In3Al3Sb5As [P3m1]
functional: HSE12
computed band gap: 0.66 eV